Calculated properties

a CuInP2S6-type monolayer of AgLaP2Se6, uniform polarization reversal at fixed lattice / r²SCAN (remark: not checked against measurements) / ΔE_sw 94.00 meV per 10-atom cell
a CuInP2S6-type monolayer of CuBiP2Se6, uniform polarization reversal at fixed lattice / PBEsol (remark: not checked against measurements) / ΔE_sw 36.62 meV per 10-atom cell